Computed values

With r²SCAN+rVV10, we obtain for FeSbS(010) surface [P2_1/c] (spin-restricted) a surface formation energy of 1.3 J/m2. With r²SCAN+rVV10, we obtain for the (0001) surface of CsHf2P3 [P-3m1] a surface formation energy of 0.6 J/m2. With PBE, we obtain for the (311) surface of C15 ScIr2 [Fd-3m] a surface formation energy of 2.0 J/m2. With r²SCAN, we obtain for LiMgPd(001) surface [P4mm] a surface formation energy of 0.4 J/m2. With PBE, we obtain for BaAgBi(10-11) surface [P6_3/mmc] (another termination) a surface formation energy of 0.6 J/m2. With r²SCAN, we obtain for CaMgNi(11-20) surface [P-62m] (spin-restricted) a surface formation energy of 0.9 J/m2. Calculations on the (001) surface of NiTi2Te4 [C2/m] with r²SCAN+rVV10 yield a surface formation energy of 0.4 J/m2. With r²SCAN+rVV10, we obtain for LiPaO3(01-12) surface [R-3m] a surface formation energy of 0.9 J/m2. With r²SCAN, we obtain for BaPtAs(10-11) surface [P-6m2] a surface formation energy of 0.6 J/m2. Calculations on RaIr2Si2(001) surface [I4/mmm] with r²SCAN yield a surface formation energy of 0.8 J/m2. With PBE, we obtain for CeHfRe4(0001) surface [P-3m1] a surface formation energy of 1.9 J/m2. Calculations on AcAlN2(021) surface [Cmce] with r²SCAN+rVV10 yield a surface formation energy of 1.6 J/m2. Calculations on the (211) surface of La2IrSn [I4/mmm] with r²SCAN+rVV10 (remark: perhaps lowered by a distortion) yield a surface formation energy of 0.3 J/m2. Calculations on KIn3Cl4(101) surface [P2_1/m] with r²SCAN+rVV10 yield a surface formation energy of 0.3 J/m2. With PBE, we obtain for Pt7Au2Cd3(10-1) surface [P2/m] a surface formation energy of 1.1 J/m2. With r²SCAN+rVV10, we obtain for Cd2OF2(0001) surface [P-3m1] a surface formation energy of 0.4 J/m2.